DFT results

- hexagonal Ba3Sr2Al5Sn in P-6m2, No. 187: DFT (r2SCAN) closest Al–Al contact distance 2.72 Å, shortest Ba–Al distance 3.47 Å, shortest Ba–Sn distance 3.47 Å, shortest Sr–Al distance 3.71 Å
- ScTaIr2 in Pm: DFT (r2SCAN) shortest Ta–Ir distance 2.65 Å, shortest Sc–Ir distance 2.72 Å
- tetragonal USnO in P4/nmm, No. 129: DFT (r2SCAN) shortest U–O distance 2.34 Å, closest Sn–Sn contact distance 3.08 Å
- hexagonal KNaBeH4 in P63, No. 173: DFT (r2SCAN) shortest Be–H distance 1.44 Å, shortest Na–H distance 2.20 Å, shortest K–H distance 2.72 Å
- monoclinic La3ZnGa3 in C2/m, No. 12: DFT (r2SCAN) closest Ga–Ga contact distance 2.61 Å, shortest Zn–Ga distance 2.61 Å, shortest La–Ga distance 3.16 Å
- tetragonal YbHf2Ir3 in P4/mmm, No. 123: DFT (r2SCAN) shortest Hf–Ir distance 2.73 Å, shortest Yb–Ir distance 3.07 Å
- Mn3Co4Ga in I4/mmm: DFT (r2SCAN) shortest Mn–Co distance 2.43 Å, shortest Co–Ga distance 2.48 Å
- orthorhombic Ba2ScP2 in Ibam, No. 72: r2SCAN+rVV10 shortest Sc–P distance 2.59 Å, shortest Ba–P distance 3.22 Å
- monoclinic palladium diselenide in C2/m, No. 12: DFT (r2SCAN) closest Se–Se contact distance 2.38 Å, shortest Pd–Se distance 2.52 Å
- cubic Na4Ga3Si3O12Cl in P-43n, No. 218: DFT (r2SCAN) shortest Si–O distance 1.63 Å, shortest Ga–O distance 1.83 Å, shortest Na–O distance 2.30 Å, shortest Na–Cl distance 2.68 Å
- rhombohedral SrPbAc2O6 in R3, No. 146: DFT (r2SCAN) shortest Pb–O distance 2.18 Å, shortest Sr–O distance 2.41 Å, shortest Ac–O distance 2.46 Å
- tetragonal La5SnTe4 in I4/m, No. 87: r2SCAN+rVV10 shortest La–Sn distance 3.19 Å, shortest La–Te distance 3.24 Å
- orthorhombic LuCoIr2B2 in Cmmm, No. 65: DFT (r2SCAN) shortest Co–B distance 2.02 Å, shortest Ir–B distance 2.22 Å, shortest Lu–Ir distance 3.02 Å
- orthorhombic Sc4MgAg3 in Pmmm, No. 47: DFT (r2SCAN) shortest Sc–Ag distance 2.91 Å, shortest Sc–Mg distance 2.99 Å
- trigonal AgNiCrF6 in P-31c, No. 163: r2SCAN+U shortest Cr–F distance 1.92 Å, shortest Ni–F distance 2.01 Å, shortest Ag–F distance 2.45 Å
- tetragonal WMnPt6 in P4/mmm, No. 123: DFT (r2SCAN) closest Pt–Pt contact distance 2.74 Å, shortest W–Pt distance 2.74 Å, shortest Mn–Pt distance 2.78 Å
- YRuPtGe2 in I-4m2: DFT (r2SCAN) shortest Pt–Ge distance 2.46 Å, shortest Ru–Ge distance 2.46 Å, shortest Y–Ge distance 3.18 Å
- NiCoGeO4 in P4122: r2SCAN+U shortest Ge–O distance 1.86 Å, shortest Co–O distance 1.97 Å, shortest Ni–O distance 2.04 Å
- Sc2PTe in R3m: DFT (r2SCAN) shortest Sc–P distance 2.61 Å, shortest Sc–Te distance 2.98 Å
- orthorhombic Y5CoSb2 in Pnma, No. 62: r2SCAN+rVV10 shortest Y–Co distance 2.72 Å, shortest Y–Sb distance 3.10 Å
- monoclinic K3Ag2Zr4F23 in P21/c, No. 14: DFT (r2SCAN) shortest Zr–F distance 1.99 Å, shortest Ag–F distance 2.05 Å, shortest K–F distance 2.61 Å
- tetragonal Ca2MnPd5Cu2 in P4/mbm, No. 127: DFT (r2SCAN) shortest Pd–Cu distance 2.51 Å, shortest Ca–Cu distance 2.70 Å, shortest Mn–Pd distance 2.76 Å
- monoclinic Rb2CePaTe4 in P2/m, No. 10: r2SCAN+rVV10 shortest Pa–Te distance 3.16 Å, shortest Ce–Te distance 3.21 Å, shortest Rb–Te distance 3.61 Å
- ZrWFe4 in F-43m: DFT (r2SCAN) closest Fe–Fe contact distance 2.44 Å, shortest W–Fe distance 2.87 Å, shortest Zr–Fe distance 2.87 Å